Computed values

BaLa2IrO6(O2) (P2/m, no. 10) by r2SCAN with spin–orbit coupling => orbital magnetic moment of iridium with spins along [1 0 −0.07] -0.032 Bohr magnetons, Ir orbital magnetic moment (spin quantization axis along b) -0.002 Bohr magnetons
Ra3MnNb2O9 (P-3m1, no. 164) by r2SCAN with spin–orbit coupling => orbital magnetic moment of manganese with spins along [−0.02 −0.05 1] 0.002 Bohr magnetons, orbital moment μL of Mn for spins parallel to the a axis 0.003 Bohr magnetons
V2PTe2 (R-3m, no. 166) by r2SCAN with spin–orbit coupling => orbital magnetic moment of vanadium with spins along [0.14 0.28 1] -0.006 Bohr magnetons
Zr4FeRh (P4/mcc, no. 124) by r2SCAN with spin–orbit coupling => orbital moment μL of Fe for spins parallel to the a axis 0.029 Bohr magnetons
Nb2VPt (P42/mmc, no. 131) by r2SCAN with spin–orbit coupling => local orbital moment on V for spin quantisation along the c axis 0.009 Bohr magnetons
FeON (I4/mmm, no. 139) by r2SCAN with spin–orbit coupling => Fe orbital magnetic moment (spin quantization axis along b) 0.031 Bohr magnetons, orbital magnetic moment of iron with spins along [1 0 0.02] 0.033 Bohr magnetons
SrBiMnFeO6 (R3, no. 146) by r2SCAN with spin–orbit coupling => local orbital moment on Mn for spin quantisation along the c axis -0.014 Bohr magnetons, local orbital moment on Fe for spin quantisation along the c axis 0.014 Bohr magnetons, orbital moment μL of Mn for spins parallel to the a axis -0.016 Bohr magnetons, orbital moment μL of Fe for spins parallel to the a axis 0.016 Bohr magnetons
MnZn5 (P4/mmm) by r2SCAN with spin–orbit coupling => local orbital moment on Mn for spin quantisation along the c axis 0.011 Bohr magnetons, orbital moment μL of Mn for spins parallel to the a axis 0.007 Bohr magnetons
Ta4VFe3 (Pmmm) by r2SCAN with spin–orbit coupling => orbital magnetic moment of vanadium with spins along [0 1 −0.57] -0.052 Bohr magnetons, orbital magnetic moment of vanadium with spins along [0 1 0.43] -0.050 Bohr magnetons
MnNi6In (P4/mmm, no. 123) by r2SCAN with spin–orbit coupling => local orbital moment on Mn for spin quantisation along the c axis 0.015 Bohr magnetons, orbital moment μL of Mn for spins parallel to the a axis 0.014 Bohr magnetons
Hf3Zr3CrBi2 (P-62m, no. 189) by r2SCAN with spin–orbit coupling => local orbital moment on Cr for spin quantisation along the c axis -0.036 Bohr magnetons, orbital moment μL of Zr for spins parallel to the a axis -0.006 Bohr magnetons
Fe2Co5SiB2 (P4/mbm, no. 127) by r2SCAN with spin–orbit coupling => local orbital moment on Fe for spin quantisation along the c axis 0.047 Bohr magnetons, orbital moment μL of Fe for spins parallel to the a axis 0.053 Bohr magnetons